Calculated properties

crystal	space group	case	method	result
rhombohedral CoPt3	R-3m, #166	(11-20) surface, 4.1 Å film	DFT-PBEsol	electronic density of states near the Fermi level (within about 0.2 eV) 1.457 states/eV per atom; spin polarisation of the electronic states near the Fermi level -58.36 %; max. atomic spin moment m_s 2.160 μB
tetragonal Ti2Ir2NiCuAl2	P-4m2, #115	neutral Ni-on-Al antisite defect (Ni_Al), 32-atom cell	r²SCAN+rVV10	electronic density of states near the Fermi level (within about 0.4 eV) 0.700 states/eV per atom